Simulation summary

1. COS in R3m: DFT (LDA) harmonic mean of the directional hole effective masses 3.018 m_0, Hill-averaged shear modulus G$_{H}$ 5.72 GPa, polycrystalline Young's modulus (Hill) 14.81 GPa, elastic constant C$_{11}$ 16.66 GPa, elastic constant C$_{12}$ 8.89 GPa
2. ordered Mg$_{0.25}$Cd$_{0.5}$Zn$_{0.25}$Te in Pmm2, #25: vdW-DF3-opt2 harmonic mean of the directional hole effective masses 0.210 m_0